{"compound": "amorphous HfO2 on an amorphous SiO2 substrate", "system": "Hf atom (bonded to 1 H at 1.97 Å, 5 O at 1.98 to 2.36 Å and 1 Si at 2.79 Å; bonded to the added H; 1.3 Å into the amorphous HfO2 from the interface) at an O vacancy with added H (charge -1; 1.6 Å into the amorphous HfO2 from the interface) in a stack", "method": "r2SCAN ΔSCF on HSE06 geometries", "remark": "atoms' shifts narrowly missed their lab check; one small model of the interface; includes a wider rearrangement of the stack; atoms move off their sites; the frozen core made Hf's shifts 21% too large in test molecules", "Hf 4f XPS peak shift toward higher binding energy from the average position inside the amorphous HfO2 before the defect is introduced [eV]": -0.91}